DFT results

DFT (PBEsol) predicts that an indium dopant on a magnesium site in LaMg2Pt in Cmcm (substituted fraction x = 1/12) has a N(E) within ~0.4 eV of E_F of 0.550 states/eV per atom.
DFT (PBEsol) predicts that a gallium dopant on an aluminum site in Al2BaGe2La in P-3m1 (substituted fraction x = 1/8) has a N(E) within ~0.4 eV of E_F of 0.453 states/eV per atom.
MVS gives the CuIrS2 (100) surface in P2/m (5.9 Å slab) an ionization potential of 4.2 eV.
DFT (PBEsol) gives AgAlHg2S4 in I-42m a single-crystal elastic constant C33 of 76.84 GPa, a single-crystal elastic constant C44 of 24.35 GPa, a polycrystalline Poisson's ratio ν (Hill average) of 0.376, a longitudinal sound velocity v_l (polycrystalline) of 3.876 km s⁻¹, an aggregate shear-wave velocity V_S of 1.728 km s⁻¹ and a Debye temperature derived from elastic moduli of 204.4 K.